First-principles data

* rhombohedral Pt4ZnAl4Si3 (0001) surface (R3m), slab: large: DFT-r2SCAN adsorption energy of H by r2SCAN -0.52 eV
* hexagonal NaMoN2 (11-28) surface (P63/mmc), slab: large: DFT-r2SCAN adsorption energy of H by r2SCAN -1.00 eV, adsorption energy of OH by r2SCAN -0.69 eV, adsorption energy of H less that of OH by r2SCAN -0.30 eV
* CrB-type NiB (111) surface, slab: large: DFT-r2SCAN adsorption energy of H by r2SCAN -0.40 eV, adsorption energy of Cl by r2SCAN -0.87 eV, adsorption energy of H less that of Cl by r2SCAN 0.48 eV
* Ni5AuB4 (C2/m), (001) surface, slab: large: DFT-r2SCAN adsorption energy of H by r2SCAN -0.64 eV, adsorption energy of S by r2SCAN -1.86 eV, adsorption energy of H less that of S by r2SCAN 1.22 eV
* tetragonal CoCu2Ga7 (001) surface (P4/mnc), slab: large: DFT-r2SCAN adsorption energy of H by r2SCAN -0.63 eV, adsorption energy of CH3 by r2SCAN 0.26 eV, adsorption energy of H less that of CH3 by r2SCAN -0.88 eV
* trigonal Rh2InSn2 (11-20) surface (P-3m1), slab: large: DFT-r2SCAN adsorption energy of H by r2SCAN -0.25 eV, adsorption energy of S by r2SCAN -0.72 eV, adsorption energy of H less that of S by r2SCAN 0.47 eV
* tetragonal Ni2B (211) surface (I4/mcm): DFT-r2SCAN adsorption energy of H by r2SCAN -0.66 eV, adsorption energy of CH3 by r2SCAN 0.29 eV, adsorption energy of H less that of CH3 by r2SCAN -0.95 eV
* rhombohedral Ni2InSn2Sb (0001) surface (R-3m), slab: large: DFT-r2SCAN adsorption energy of H by r2SCAN -0.02 eV, adsorption energy of CO by r2SCAN -0.95 eV, adsorption energy of H less that of CO by r2SCAN 0.92 eV
* orthorhombic Fe5Co2Al (001) surface (Pmma), slab: large: DFT-r2SCAN adsorption energy of H by r2SCAN -0.12 eV, adsorption energy of N by r2SCAN -1.20 eV, adsorption energy of H less that of N by r2SCAN 1.08 eV
* orthorhombic HfGeSi (010) surface (Cmcm), slab: large: DFT-r2SCAN adsorption energy of H by r2SCAN -0.17 eV
* cubic MnNb3O4 (100) surface (Pm-3n), slab: large: DFT-r2SCAN adsorption energy of H by r2SCAN -0.63 eV
* MnP-type FeAs (Pnma), (011) surface, slab: large: DFT-r2SCAN adsorption energy of H by r2SCAN 0.01 eV, adsorption energy of CO by r2SCAN -1.13 eV, adsorption energy of H less that of CO by r2SCAN 1.14 eV
* tetragonal ZrCo2GaAl4 (001) surface (I4/mmm), slab: large: DFT-r2SCAN adsorption energy of H by r2SCAN -0.56 eV, adsorption energy of N by r2SCAN -1.61 eV, adsorption energy of H less that of N by r2SCAN 1.05 eV
* RhPd3Bi8 (R-3), (10-11) surface, slab: large: DFT-r2SCAN adsorption energy of H by r2SCAN -0.01 eV, adsorption energy of CO by r2SCAN -1.12 eV, adsorption energy of H less that of CO by r2SCAN 1.11 eV
* tetragonal Li2MgPd2 (001) surface (I4/mmm): DFT-r2SCAN adsorption energy of H by r2SCAN -0.48 eV, adsorption energy of CO by r2SCAN -0.75 eV, adsorption energy of H less that of CO by r2SCAN 0.27 eV
* monoclinic Pd5Cd (001) surface (C2/m), slab: large: DFT-r2SCAN adsorption energy of H by r2SCAN -0.43 eV, adsorption energy of S by r2SCAN -0.91 eV, adsorption energy of H less that of S by r2SCAN 0.48 eV